DFT results

compound; theory; remark; computed insulator gap [eV]
a-Si0.8Tm0.2O1.9/silicon interface; dielectric-dependent PBE0; "a learned potential made the glass; this method failed its lab check; 4f levels left out"; 8.405
amorphous Mg0.9La0.1O1.05 on 4H-SiC; dielectric-dependent PBE0; a learned potential made the glass; 5.621
a-Mg0.9P0.1O1.15/gallium nitride interface; dielectric-dependent PBE0; a learned potential made the glass; 6.278
a-Ti0.6Be0.4O1.6/gallium nitride interface; dielectric-dependent PBE0; a learned potential made the glass; 5.052
a-Si0.8B0.2O1.9/4H-SiC interface; dielectric-dependent PBE0; a learned potential made the glass; 10.118
a-Hf0.8Zr0.2O1.22N0.52/gallium nitride interface; dielectric-dependent PBE0; a learned potential made the glass; 4.320
a-Be0.9Ga0.1O1.05/gallium nitride interface; dielectric-dependent PBE0; a learned potential made the glass; 7.446
a-Si0.9La0.1O1.19N0.51/4H-SiC interface; dielectric-dependent PBE0; a learned potential made the glass; 6.536
amorphous Be0.8Y0.2O1.1 on GaAs; dielectric-dependent PBE0; "a learned potential made the glass; this method failed its lab check"; 7.225
a-B2Si2O7/monolayer molybdenum ditelluride interface; dielectric-dependent PBE0; "a learned potential made the glass; this method failed its lab check"; 10.426
a-Al0.6La0.4O1.5/germanium interface; dielectric-dependent PBE0; "a learned potential made the glass; this method failed its lab check"; 6.326
a-Sc0.9Ga0.1O1.5/4H-SiC interface; dielectric-dependent PBE0; a learned potential made the glass; 5.910
amorphous Ti0.8Sc0.2O1.9 on GaN; dielectric-dependent PBE0; a learned potential made the glass; 4.772
a-B0.9Y0.1O1.5/gallium nitride interface; dielectric-dependent PBE0; a learned potential made the glass; 9.211
a-Ti0.7Si0.3O2/gallium nitride interface; dielectric-dependent PBE0; a learned potential made the glass; 5.904
amorphous Ga0.6Y0.4O1.5 on GaN; dielectric-dependent PBE0; a learned potential made the glass; 5.310